GeBi₂Te₄ in R3̄m, No. 166, substitutional Ta impurity at the Ge site, substitution level 1/4 | LDA (remark: doubtful: it includes the strain energy of another functional's geometry) | substitution energy 1.74 eV
Ag₂InGaO₄ in P3̄m1, No. 164 | r²SCAN | lattice parameter a 3.135 angstrom | unit-cell parameter c 12.58 angstrom
Sr₅Bi₂O₂ in P4/mmm, No. 123, substitutional S impurity at the O site, substitution level 1/8 | B1WC | calculated max. energy gap near EF 1.462 eV | calculated HOMO-LUMO energy gap ΔEHL 1.462 eV
ordered Cd₀.₅Hg₀.₅O in R3̄m, No. 166, (112̄0) slab, film thickness 5.2 Å | SevenNet-l3i5 (machine-learned potential) | surface energy per unit area 0.40 J/m^2
ZrTiGe in P6̄2m, No. 189 | r²SCAN | formation energy from the elements -0.83 eV/atom
Al2B2N3As in Cm, (010) surface, 4.0 Å film | PBEsol (remark: doubtful: a label or description may not fit the structure that was computed) | surface energy per unit area 1.12 J/m^2
In2Ga3P5 in I-4m2, (100) surface, 4.0 Å film | HSE06 | surface energy per unit area 0.59 J/m^2
TiNbNi₂Si₄ in P4mm, No. 99, substitutional Ga impurity at the Si site (site 2 of 3), substitution level 1/16 | r²SCAN | DOS within ~0.4 eV of EF 0.626 states/eV per atom
Bi₃NbO₇ in C222₁, No. 20, neutral Bi on the Nb site, 44-atom host supercell, chemical potentials taken from the elemental phases | HSE06 (remark: doubtful: it includes the strain energy of another functional's geometry) | ΔEf 7.40 eV
MgAl2GeN4 in I-42m, (100) surface, 11.3 Å film | r²SCAN | mean NN distance 1.857 angstrom | vertical distance between the film's topmost and bottommost nuclei 11.09 angstrom | minimum interatomic distance 1.747 angstrom
ordered spinel LiAl₅O₈, neutral Al on the Li site, 56-atom host supercell, chemical potentials taken from the elemental phases | HSE06 (remark: doubtful: it includes the strain energy of another functional's geometry) | ΔEf 7.30 eV
Ti₂VNb₂Cr₂ in C2/m, No. 12 | r²SCAN | average volume per atom 15.0 Å³ per atom